Calculated properties

r2SCAN meta-GGA gives an O atom (bonded to 2 Ga and 2 Zn; 3.09 Å from the defect) at interstitial H (charge -1; as a hydroxyl; nearest metals Zn at 2.4 Å, Zn at 2.5 Å, Ga at 2.5 Å, Ga at 2.8 Å and In at 3.2 Å) in amorphous In-Ga-Zn oxide (In:Ga:Zn = 1:1:4) (remark: such values missed their lab check; a learned potential made the glass; it may ionize in a larger cell; metals trap two of the electrons, and in HSE06 such forms are almost never as stable as charge +1; includes a lasting rearrangement of the glass) a nuclear quadrupole coupling constant C_Q of ¹⁷O of 4.66 MHz and a η$_{Q}$ of 0.21.
PBEsol ΔSCF on r2SCAN+rVV10 geometries predicts that an F atom (bonded to W; one of 2 alike) of intact adsorbed WF6 on pristine MgO(100) (adsorption density 0.71 nm⁻²) (remark: its lab check passed, but had no case like this; a bond of the surface opens; less sure, as electrons probably drifted into a level that the hole pulls down) has a F 1s core ionization energy (relative to the vacuum level of the surface with no adsorbate, calibrated using one experimental peak) of 689.70 eV.
HSE06 on r2SCAN geometries gives the (111) intrinsic stacking fault in AlAs in F$\bar{4}$3m, no. 216 (3% tensile strain normal to the plane, including the work done against the constant normal stress) (remark: not checked against measurements) a fault energy per unit area of 15.8 mJ/m².
transition-state theory with Eckart tunneling on ωB97M-V//ωB97X-D3(BJ) gives the gas-phase addition pathway from MoO$_{2}$Br$_{2}$ + SiH$_{4}$ to Mo(SiH$_{3}$O)(OH)Br$_{2}$ (remark: not checked against measurements; needs a change of spin, so may be far slower; may be far slower at low pressure; a path in another spin may be far faster) a log₁₀ reaction probability per collision (100 °C, singlet surface, high-pressure limit) of -29.2, a log₁₀ reaction probability per collision (200 °C, singlet surface, high-pressure limit) of -24.1, a log₁₀ reaction probability per collision (300 °C, singlet surface, high-pressure limit) of -20.7 and a log₁₀ reaction probability per collision (400 °C, singlet surface, high-pressure limit) of -18.3.
r2SCAN meta-GGA predicts that a Zn atom (bonded to 4 O at 1.93 to 2.04 Å) in a-InGaZnO$_{4}$ at a low density of 5.24 g/cm³ (defect-free, melt-quenched sample 4) (remark: such values missed their lab check; a learned potential made the glass) has a ⁶⁷Zn quadrupole coupling C_Q (eQV_zz/h) of 17.5 MHz and a η$_{Q}$ of 0.77.
r2SCAN+rVV10 gives a single carbon atom on the (100) face of tungsten (remark: the slab's magnetism may be an artefact) a shortest distance to an W atom at the transition state of the lowest-barrier hop of 1.99 angstrom, a Δz from the clean surface's topmost atom, at the saddle point of the hop with the lowest activation energy of 0.30 angstrom, a Bader charge at the saddle point for the most favorable hop of -1.34 e and an absolute Hirshfeld spin moment of the adatom at the saddle point of the easiest hop of 0.00 μB.
r2SCAN with HSE06 band edges gives the point defect F$_\text{i}$ in B-Ta$_{2}$O$_{5}$ (remark: a lower state may be missing; the guest may have taken a host atom's site; the host's gap is unsure; the carriers probably lie mostly on the host's atoms) a charge-state transition level (3+/2+) referenced to the VBM of 1.21 eV, a charge-state transition level (3+/2+) under the CBM of 3.54 eV, a charge-state transition level (2+/+) referenced to the VBM of 1.45 eV, a charge-state transition level (2+/+) under the CBM of 3.29 eV, a charge-state transition level (+/−) referenced to the VBM of 2.01 eV and a charge-state transition level (+/−) under the CBM of 2.73 eV.
transition-state theory on rev-vdW-DF2//r2SCAN+rVV10 gives bis(ethylcyclopentadienyl)ruthenium adsorbed on a full inhibitor layer of acetic acid (bound by AcOH + OH* → C2H3O2* + H2O; 4.1 per nm²) on amorphous TiO$_{2}$ with 4.1×10¹⁴ OH/cm² (cell footprint 1.46 nm²) (remark: not checked against measurements; one patch of a glass that a learned potential made; with estimated vibrations) an Arrhenius E$_{a}$ for molecular desorption at 250 °C of 0.78 eV, a base-10 logarithm of the rate constant for desorption of the intact molecule in s⁻¹ at 150 °C of 8.9, a base-10 logarithm of the rate constant for desorption of the intact molecule in s⁻¹ at 250 °C of 10.7 and a base-10 logarithm of the rate constant for desorption of the intact molecule in s⁻¹ at 350 °C of 11.9.
ωB97M-V//ωB97X-D3(BJ) predicts that the splitting of a free CHF$_{2}$CF$_{2}$CH$_{2}$F molecule into neutral CHF$_{2}$CF$_{2}$CHF and H fragments (parent molecule: 1,1,2,2,3-pentafluoropropane) (remark: not checked against measurements) has an energy required to break the bond at T = 0 K of 4.27 eV.
DFT (PBEsol) gives vacancy-compensated Ca-doped ZrO$_{2}$ in the antipolar Pbca structure, 3.12% Ca on cation sites, 1.56% V_O on O sites (ε$_{xx}$ = ε$_{yy}$ = -1% referred to the polar phase's (111) plane, this phase's own lowest-energy orientation, one SQS realization, Zr$_{31}$CaO$_{63}$) (remark: not checked against measurements) an energy relative to the polar orthorhombic Pca2_1 film of -12.5 meV per formula unit.
r2SCAN-D4/SMD//B3LYP-D4 predicts that the aqueous cleavage of the B-O bond of [B(OH)3-OSiH3]⁻ (a cluster model of borosilicate glass) by water (helped by H3PO4) (3 further explicit waters, etchant at 1 mol/L, dissociative path) (remark: this method missed its lab check) has a Gibbs energy change ΔG for forming the prereaction complex from the separated reactants at 25 °C of -30.2 kJ/mol, a Gibbs energy of the first transition state relative to the separated reactants (B-O breaks and 2 H transfers, 25 °C) of -13.9 kJ/mol, a relative Gibbs free energy of the intermediate at 25 °C (bond broken and not replaced, separated reactants = 0) of -47.9 kJ/mol, a Gibbs free energy change ΔG on going from the separated reactants to the second TS (B–O bond formation) at 25 °C of -3.2 kJ/mol and a ΔG of the product complex vs. separated reactants (25 °C) of -10.5 kJ/mol.
rev-vdW-DF2//r2SCAN+rVV10 gives the reaction Zn* + Al(CH3)3(g) → [1 Al in Zn's place, with 1 CH3 adsorbed]* + Zn(CH3)2(g) at a top Zn atom (originally bonded to 3 O) on clean (10$\bar{1}$0)-oriented slab of wurtzite ZnO (simulation cell with a 1.34 nm² cross-section parallel to the surface) (remark: not checked against measurements) a reaction energy of the conversion of -2.75 eV.
PBEsol on HSE06 geometries gives the point defect V$_\text{Sn}$ in rutile SnO$_{2}$ (charge -3, spin 1/2, about C1 symmetry, nucleus: Sn with 6 O at 1.93 to 2.12 Å, 2.1 Å from the atom with the most spin) (remark: the isotropic part lacks core polarization) an isotropic ¹¹⁹Sn hyperfine coupling constant A$_{iso}$ of 212 MHz and an anisotropic ¹¹⁹Sn hyperfine coupling constant b (A∥ = a + 2b) of 4.55 MHz.
binary-encounter-Bethe (BEB) theory on Hartree-Fock orbitals with an ωB97M-V threshold gives gaseous HfCl4 (name: hafnium tetrachloride) (remark: not checked against measurements; Hartree-Fock's electronic state may differ from DFT's) a σ$_{max}$ (total electron-impact ionization) of 15.4 Å² and an energy of the electron-impact ionisation cross-section maximum of 72 eV.
r2SCAN meta-GGA gives the Σ21 (541)[-111] symmetric tilt grain boundary in fcc Al a nearest-neighbor Al-Al distance (shortest) of 2.58 angstrom.
rev-vdW-DF2 gives one oxygen atom incorporated on the aluminum sublattice of RuAl at 2.1 Å below the Al/Ru-terminated (110) face (O shifts off the site during geometry optimization) (remark: this method missed its lab check on pure metals) an O-for-Al substitutional energy with μ(O) = E(H$_{2}$O, gas) − E(H$_{2}$, gas) and μ(Al) = E(solid Al) per atom of 4.33 eV and a solute segregation energy (zero at the corresponding site 4.2 Å deep, negative where this site is more stable) of -0.21 eV.
r2SCAN-D4//ωB97X-D3(BJ) predicts that gaseous O2 (name: oxygen) (remark: not checked against measurements) has a vertical ionization energy of 12.79 eV and a vertical detachment energy of the anion of 0.60 eV.
ωB97M-V//ωB97X-D3(BJ) predicts that gaseous Cu(NH2)2 (name: diamidocopper) (remark: not checked against measurements; the double hybrid and the other functionals disagree) has a vertical first electron affinity of 1.38 eV, an adiabatic electron affinity (EA_a) of 1.72 eV and a vertical detachment energy of the anion of 2.49 eV.
r2SCAN+rVV10//rev-vdW-DF2 gives the reaction Al(acac)(CH3)* → Al(acac)* + CH3* on Cu(111) (acac: acetylacetonate) (remark: the same calculation in rev-vdW-DF2 missed its lab check) an activation energy (E$_{a}$) relative to the adsorbed reactant state of 1.11 eV.
RPBE//r2SCAN+rVV10 gives the ligand transfer F* + HI → I* + HF, which hands I to a top Ga atom (originally bonded to 3 F and 2 O) on fluorinated β-Ga$_{2}$O$_{3}$ (010) surface with an F coverage of 11.6 nm⁻² (simulation cell with a 1.37 nm² cross-section parallel to the surface) (remark: not checked against measurements; the ligand ends on another atom; the surface is metastable, as it has a lower form) an energy change of reaction, separated reactants to products after desorption of -0.36 eV and a desorption energy of the product molecule of 0.10 eV.
PBEsol on r2SCAN+rVV10 geometries gives the 180-degree domain wall lying in (010) in ferroelectric Pca21 Hf$_{0.750}$Zr$_{0.250}$O$_{2}$ (tetragonal pattern in antiphase across the wall, in-register polar layers, local Pbca (space group 61) arrangement, 168-site random-alloy model, one configuration only) (remark: not checked against measurements) a domain-wall energy of -28 mJ/m² and a mean barrier for the wall to move one step, held flat (with oxygen crossing the cation plane) of 249 mJ/m².
PBE0-D3(BJ) predicts that gaseous SnCl4(py) (py: pyridine) has a r$_{min}$(Sn–Cl), centre to ligand of 2.331 angstrom, a r$_{max}$(Sn–Cl), central atom to ligand of 2.343 angstrom, a Sn-N bond length (central atom to ligand) of 2.362 angstrom, a central Sn atomic charge from intrinsic atomic orbitals of 1.29 e and a central-atom Sn charge from Bader charge analysis of 2.12 e.
r2SCAN on r2SCAN+rVV10 geometries predicts that one HF molecule in amorphous Si$_{36}$F$_{8}$O$_{68}$ representing fluorosilicate glass (SiOF) with 7 at.% F (at one supercell's bottleneck, ringed by 13 Si and 13 O atoms and centred 2.34 Å from the nearest atom of the empty host, with a closest H–O contact of 1.80 Å) (remark: not checked against measurements; the glass is a bond-switching model) has a permeation barrier (highest point on the lowest-barrier path through the glass, relative to the free gas) of -0.11 eV and a migration barrier from the lowest-energy site to the highest saddle point on the most favorable path through the glass of 0.23 eV.
r2SCAN meta-GGA gives W at the Σ5 (210)[001] symmetric tilt grain boundary in fcc Rh (substituting for Rh, 3.1 solute atoms per nm²) a nearest-neighbour W–Rh spacing (minimum) of 2.56 angstrom, a Bader charge of the W solute of 1.16 e and a change in grain boundary normal expansion with respect to the clean boundary of 0.03 angstrom.